Calculations on Al2Ge2Y (P-3m1) with DFT-r2SCAN yield a mass per unit volume of 4.62 g/cm^3, a decomposition energy (negative if stable) of -22 meV per atom, a cohesive energy of 4.30 eV atom⁻¹ and a DOS at the Fermi level of 0.29 per eV per atom.
With DFT-r2SCAN, we obtain for a neutral N vacancy defect (v_N) in N3ScW (R3c) (nitrogen chemical potential at its upper limit) an E_form of 2.5 eV.
Calculations on BaO4Pb3 (P-62c) with G₀W₀@r2SCAN (with r2SCAN's spin-orbit coupling added) yield a minimum vertical band gap from one-shot GW with spin-orbit coupling of 3.19 eV and a theoretical energy difference between the lowest direct and fundamental quasiparticle gaps (G₀W₀ including spin–orbit coupling) of 0.00 eV.
With r2SCAN for the defects, against the other code's G0W0 band edges, we obtain for O4Sc2Sr (Cmcm) a p-type doping limit above the G0W0 VBM of 1.17 eV and an n-type doping limit below the G0W0 CBM of -0.44 eV.